With HSE, we obtain for CuGaOS (P21/c, No. 14) a computed smallest direct gap of 1.16 eV, a computed SOC-corrected band gap of 1.16 eV, a density of 4.39 g cm⁻³ and a formation energy ΔEcp relative to the most competing phases of 56 meV/atom. With r2SCAN+U, we obtain for a (210) slab of spinel nickel orthogermanate a surface energy γ of 1.8 J/m². Calculations on AgCuMgSiTe4 (I-4, No. 82) with r2SCAN+rVV10 yield a density of 5.26 g cm⁻³, a formation energy ΔEcp relative to the most competing phases of 28 meV/atom and an energy of cohesion of 3.30 eV per atom. Calculations on K2CuP (Cmcm, No. 63) with r2SCAN+rVV10 yield a cell volume per atom of 25 Å^3/atom.